Simulation summary

face-centered cubic metallic rhodium, substitutional Ni atom, 1-in-27 replacement by r²SCAN+rVV10 => density of states within about 0.4 eV of the Fermi level 1.378 states/eV per atom
hexagonal Co2PdNi (P-6m2), Ga dopant on a Ni site, 25% Ga doping by PBEsol => lattice constant a 2.597 Å, lattice constant c 16.25 Å, mean distance from the doped site to its 12 nearest neighbours 2.580 Å, change in volume per atom 1.971 %
trigonal Hg2ZnTe3 (P3m1), Li dopant on a Hg site (site 1 of 2), 1-in-8 replacement by PET-OMat-S (machine-learned potential) => substitution energy -1.08 eV
tetragonal W3Mo (P4/mmm), neutral O interstitial, 32-atom simulation cell by r²SCAN => largest shift of a host atom 0.224 Å
B19 VPt(001) slab (Pmma), film thickness 4.7 Å by BEEF-vdW (remark: doubtful: it includes the strain energy of another functional's geometry) => surface energy 1.93 J/m2
CaPdBi (F-43m) by PET-OMat-S (machine-learned potential) => volume 26.4 Å³/atom
Zn2Ge3O8, (100) surface slab, approximately 10 Å thick, indexed in the ordered unit cell, with Cu on the outermost Zn sites by HSE12s => net moment 0.08 μB/atom
Ag2AsSe3 (Imm2), (010) surface, 12.0 Å film by r²SCAN => density of states within about 0.2 eV of the Fermi level 0.397 states/eV per atom
monoclinic La4BiAs2Se (P2/m), neutral As on the Se site, 32-atom supercell, referenced to the pure elements by vdW-DF-cx (remark: doubtful: it includes the strain energy of another functional's geometry) => defect formation energy 1.12 eV
monoclinic Sc2V2O7(010) slab (C2/m), film thickness 13.3 Å by r²SCAN => largest spin moment on one atom 0.833 μB
aluminum oxide chloride, neutral vacancy on the Cl sublattice in a sheet, 24-atom simulation cell by HISS (remark: doubtful) => electron affinity 3.95 eV
purple plague (AuAl2) (Fm-3m), Si dopant on an Al site, 1-in-16 replacement by LDA (remark: doubtful: it includes the strain energy of another functional's geometry) => substitution energy 0.77 eV
orthorhombic La2AlSi(010) slab (Pmc21), film thickness 18.2 Å by LDA (remark: doubtful: it includes the strain energy of another functional's geometry) => surface energy 1.23 J/m2
BaIrO4 (C2/c) by PBEsol => energy of formation -1.50 eV/atom
ScHfP2 (R-3m) by r²SCAN+SOC => density of states within about 0.2 eV of the Fermi level 0.339 states/eV per atom, mean Fermi velocity 7.085 10⁵ m/s
orthorhombic ScInN2(010) slab (Pmc21), film thickness 12.2 Å by PBEsol => electron affinity 4.08 eV
tetragonal Sr2Ag3ZnAl4 (P-4m2), Pb dopant on an Al site (site 1 of 3), 12.5% Pb doping by PBEsol => density of states within about 0.4 eV of the Fermi level 0.459 states/eV per atom
cubic NbNi5 (F-43m), neutral vacancy on the Ni sublattice (6-fold site), 24-atom simulation cell by HSEsol => density of states within about 0.4 eV of the Fermi level 0.527 states/eV per atom
rhombohedral SrSn2As2(11-20) slab (R-3m), film thickness 8.4 Å by MGGAC => ionization energy 4.25 eV
orthorhombic Rh3Cu3Ag (Cmcm) by MACE-MPA-0 (machine-learned potential) => transverse speed of sound in a polycrystal 2.370 km/s, elastic Debye temperature 329.0 K
triclinic In4Sn3O12 (P1), Ga dopant on an In site (site 3 of 4), 1-in-8 replacement by PBEsol (remark: doubtful: the cell isn't fully relaxed) => substitution energy -0.31 eV
tetragonal PtNi4CuAl6 (P4mm), neutral vacancy on the Ni sublattice (site 2 of 4), 24-atom simulation cell by r²SCAN => density of states within about 0.4 eV of the Fermi level 0.342 states/eV per atom
CuAsO2 (P-1), sheet, 2 layers by r²SCAN+D3(BJ) => ionization energy 4.51 eV
monoclinic Nb2NiSi2 (C2/m) by HSE06 => volume 14.0 Å³/atom
monoclinic CuNiO2(100) slab (C2/m), film thickness 4.8 Å by LDA => density of states within about 0.2 eV of the Fermi level 1.125 states/eV per atom, largest spin moment on one atom 0.000 μB
tetragonal Pt2CuAl2 (P4/mbm), Fe dopant on a Pt site, 1-in-12 replacement by r²SCAN => substitution energy 2.45 eV
orthorhombic Cu2MnZrS4 (Fmm2), Zn dopant on a Cu site, 1-in-8 replacement by PBEsol+DMFT => largest lasting moment of a d shell in the paramagnet 4.643 μB, largest instantaneous moment of a d shell 4.684 μB
trigonal NbMoSe3Te (P-3m1) by SOGGA11 => density of states within about 0.4 eV of the Fermi level 0.442 states/eV per atom
AgCu2GaS4 (Pmn21), (010) surface, 12.7 Å film by r²SCAN+SOC => work function 5.66 eV
tetragonal SrLaGe4 (I-4m2), neutral vacancy on the Sr sublattice, 30-atom simulation cell by PBEsol => density of states within about 0.4 eV of the Fermi level 0.369 states/eV per atom
NaLiZnTe2 (P3m1), (11-20) surface, 13.3 Å film by r²SCAN => ionization energy 5.07 eV
rhombohedral SrLaAsS (R3m) by HSE06 => calculated widest gap near the Fermi level 1.307 eV, calculated gap between filled and empty levels 1.307 eV